Ga$_3$BP$_4$ (I$\bar{4}$2m), pressurized to 12 GPa
functional: PBEsol
electron band mass: 0.31 mₑ

Pb$_3$Cd$_2$S$_5$ (I4/mmm), (100)-plane biaxial strain: +1.5%
functional: LDA
remark: doubtful: the gap is so narrow that the bands may be inverted
electron band mass: 0.23 mₑ

Li3NbS2Se2 (Cmm2), +1.6% biaxial strain in the (100) plane, other dimensions held
functional: SOGGA
electron band mass: 1.73 mₑ

N (C2/c), pressurized to 4 GPa
functional: GLLB-SC
remark: doubtful: the differences between the cells may be largely numerical noise or rounding
electron band mass: 1.68 mₑ

Sn$_2$Cd$_6$S$_7$Se (P3m1)
functional: PBEsol
electron band mass: 0.28 mₑ

CO (Pnma)
functional: r2SCAN+D3(BJ)
electron band mass: 1.38 mₑ

K2HgSiSSe3 (Cm)
functional: PBEsol
electron band mass: 0.20 mₑ

Cs$_2$BiSbO$_4$ (C2)
functional: LDA
electron band mass: 0.90 mₑ